| Formula | Symmetry | Case | Functional | Result |
|---|---|---|---|---|
| CsK₂Bi | Fm3̄m, #225 | - | r2SCAN | lowest optical phonon at the zone centre (negative if imaginary) 45.07 cm⁻¹; mean lattice thermal conductivity at 300 K 0.444 W/(m K); mean lattice thermal conductivity at 300 K with a single isotope of each element 0.445 W/(m K) |
| Ag3In2GaO6 | C2/m | - | r2SCAN | lowest optical phonon at the zone centre (negative if imaginary) 61.72 cm⁻¹ |
| Ti₂Fe₃P₂ | R3m, #160 | in the unit cell of Ti₂Ru₃P₂ | r2SCAN | lowest optical phonon at the zone centre (negative if imaginary) 146.8 cm⁻¹ |
| ScGa2AlN4 | P3m1 | - | PBEsol | lowest optical phonon at the zone centre (negative if imaginary) 92.49 cm⁻¹; mean electronic relative permittivity 5.933; long-wavelength refractive index (mean over directions) 2.436; birefringence (extraordinary less ordinary index) 0.002 |
| RbGaC₂O₆ | R3̄, #148 | - | PBEsol | lowest optical phonon at the zone centre (negative if imaginary) 79.49 cm⁻¹; mean electronic relative permittivity 2.793; long-wavelength refractive index (mean over directions) 1.671; birefringence (extraordinary less ordinary index) -0.222 |
| Hf₂WNi | P4/mmm, #123 | in the unit cell of Ti₂WNi | PBEsol | lowest optical phonon at the zone centre (negative if imaginary) 109.3 cm⁻¹ |
| SrCu₂SiS₄ | I4̄2m, #121 | +3.6% biaxial strain in (001), no Poisson relaxation | r2SCAN+D3(BJ)-ATM | lowest optical phonon at the zone centre (negative if imaginary) 26.81 cm⁻¹; mean electronic relative permittivity 6.163; long-wavelength refractive index (mean over directions) 2.482 |
| Mg₂CdZn₂Te₅ | R3m, #160 | - | PBEsol | lowest optical phonon at the zone centre (negative if imaginary) 20.36 cm⁻¹ |
| quaternary Heusler MnCoNiSn | - | biaxial ε∥ = +1%, (001) plane | HSE06 | lowest optical phonon at the zone centre (negative if imaginary) 181.9 cm⁻¹ |
| HfCuSi₂ | P4/nmm, #129 | biaxial ε∥ = -1.2%, (001) plane | HSE06 | lowest optical phonon at the zone centre (negative if imaginary) 109.7 cm⁻¹ |
| RbPtO₆Br | P312, #149 | - | r2SCAN+D3(BJ)-ATM | lowest optical phonon at the zone centre (negative if imaginary) 70.13 cm⁻¹; mean electronic relative permittivity 4.563; long-wavelength refractive index (mean over directions) 2.136 |
| Eu₂Rh₄AsP₃ | Amm2, #38 | - | PBEsol | lowest optical phonon at the zone centre (negative if imaginary) 97.70 cm⁻¹ |
| As₄SiS₈ | F4̄3m, #216 | pressurized to 1 GPa | PBEsol | lowest optical phonon at the zone centre (negative if imaginary) 64.48 cm⁻¹; mean electronic relative permittivity 11.53; long-wavelength refractive index (mean over directions) 3.396; birefringence (extraordinary less ordinary index) 0.000 |
| A15 Mo₃Ir | - | pressurized to 7.5 GPa | HSEsol | lowest optical phonon at the zone centre (negative if imaginary) 87.95 cm⁻¹ |
| Ba₃Al₃Ge₂SbO₁₄ | P321, #150 | in the unit cell of Ba₃Ga₃Ge₂SbO₁₄ | PBEsol | lowest optical phonon at the zone centre (negative if imaginary) 77.25 cm⁻¹; mean electronic relative permittivity 3.396; long-wavelength refractive index (mean over directions) 1.843; birefringence (extraordinary less ordinary index) 0.002 |
| SrCr2C2 | I4/mmm | - | N12 | lowest optical phonon at the zone centre (negative if imaginary) 100.7 cm⁻¹ |